Computed values

With DFT-PBEsol, we obtain for Pd5B (P21/c) a density of 11.14 g/cm³, an energy above competing phases of -2 meV/atom and a states at Fermi level of 0.36 per eV per atom. With DFT-r2SCAN, we obtain for Hf2TiSi2 (P4/mbm) a largest atomic moment of 0.67 μB, a magnetisation of 0.00 T, a size of the spin polarisation at Fermi level of 0.00 % and a lead of parallel spins over the best other order of -30 meV per magnetic atom. Calculations on the (101) surface of RhGaGe (P21/m) with DFT-r2SCAN yield a surface energy of 0.95 J/m². With the study of a defect in HSE06 (with r2SCAN's lattice and size correction), we obtain for an Ir-for-Be substitution in BeCdSi2P4 (I-4) a defect's donor level by HSE06, below the conduction-band bottom of 1.45 eV, a defect's acceptor level by HSE06, above the valence-band top of 1.22 eV and a defect's deepest level by HSE06, from the nearer band edge of 0.84 eV. Calculations on Cr2GeO5 (Cmcm) with DFT-HSE06 yield a formation energy of -2.03 eV per atom. With DFT-r2SCAN, we obtain for interstitial He in Ti10Ga3As3 (P-62m) a binding energy of one added He atom of -2.01 eV, a volume that one added He atom takes up of 4.8 Å³ and a change of the cell's net moment with one He atom added of 0.01 μB. With DFT-r2SCAN, we obtain for a neutral vacancy on the O sublattice in pyrochlore Cd2Ru2O7 a change of the net moment by a vacancy of 0.00 μB. With r2SCAN+rVV10, we obtain for the (110) surface of AgGaTeS (Cc) a surface energy of 0.46 J/m². Calculations on TiNb4Mo3 (R-3m) with DFT-r2SCAN yield a net magnetic moment of 0.00 μB per atom. Calculations on the (0001) surface of CaHf3N4 (P63/mmc) with DFT-r2SCAN (remark: on (0001), O nearest to Ca, H to N) yield a barrier to splitting adsorbed H2O in r2SCAN of 0.87 eV and a transition-state energy for splitting H2O in r2SCAN of -0.304 eV. Calculations on NaHf4N5 (I4/m) with DFT-r2SCAN yield a volume of 11.6 Å³ per atom. With DFT-r2SCAN, we obtain for BaSnF6 (R-3) an elongation of the equilibrium shape of 1.49, a flatness of the equilibrium shape of 1, a share of the equilibrium shape on its main form of face of 68 %, a mean surface energy of the equilibrium shape of 0.33 J/m², a formation energy of a 5 nm particle of -3.329 eV per atom and a sphericity of the equilibrium shape of 0.89.